First-principles data

## AgZrRuRh (F-43m)
HSEsol results
computed band gap: 0.00 eV

## GeGa2O4 (Ama2), -1% (010) biaxial strain
HSE12 results
computed band gap: 5.08 eV

## Al2MgSe4 (P-42m)
DD-RSH-CAM results
computed band gap: 3.65 eV

## InCdSbSe (R3m)
DFT-PBEsol results
computed band gap: 0.00 eV

## Zn2AgCa2 (Immm)
DFT-r2SCAN results
computed band gap: 0.00 eV

## AlGaTeS (P3m1), -0.8% (0001) biaxial strain
DD-r2SCANH results
computed band gap: 1.72 eV

## InZnScLu (I4/mmm)
HSE12s results
computed band gap: 0.00 eV

## KRb2CsS2 (P-4m2), uniaxial [100] strain of +1.2%
DFT-HSE06 results
computed band gap: 2.85 eV

## Sn2Cu (Fm-3m), with the lattice vectors of IrSn2
mBEEF results
computed band gap: 0.00 eV

## Pb3HgSe3Te (R3m)
DD-RSH-CAM results
computed band gap: 1.13 eV

## GaSr5 (P4/mmm)
DFT-HSE06 results
computed band gap: 0.00 eV

## GaInS2 (Pmn21), uniaxial ε_[010] = -2.4%, ε_⊥ = 0
DFT-HSE06 results
computed band gap: 2.86 eV